DFT results

With revPBE+D3(BJ), we obtain for GaAl<sub>3</sub>P<sub>4</sub> (space group P6<sub>3</sub>mc) a computed E<sub>gap</sub> of 1.58 eV. With optB88-vdW, we obtain for the orthorhombic nickel germanide (010) surface (space group Pnma) (film thickness 5.1 Å) (remark: doubtful: it includes the strain energy of another functional's geometry) a surface energy γ of 1.62 J/m2. With PBE, we obtain for O substituting for B in AlB2-type VB2 (space group P6/mmm) (1 in 16) (remark: doubtful: it includes the strain energy of another functional's geometry) an energy of substitution of 2.24 eV. With PBEsol, we obtain for the SnAu<sub>2</sub>Te<sub>3</sub> (100) surface (space group Imm2) (film thickness 6.8 Å) a surface energy γ of 0.27 J/m2. Calculations on the AuPd<sub>2</sub> (001) surface (space group Cmcm) (film thickness 5.9 Å) with EAM (force field) yield a surface energy γ of 1.41 J/m2. Calculations on the P<sub>S</sub> defect in Pt<sub>3</sub>S<sub>2</sub>Se<sub>4</sub> (space group C2/m) (1 of 6 replaced) with PBE+D3(BJ) yield an energy of substitution of 0.21 eV. With PBE, we obtain for C substituting for N (site 2 of 6) in Ga4ScAlN6 (space group Cm) (1 in 18) an energy of substitution of 4.09 eV. Calculations on Bi<sub>2</sub>Cs (space group Fd-3m) with PBEsol (remark: doubtful) yield a N(E) within ~0.4 eV of E<sub>F</sub> of 0.465 states/eV per atom.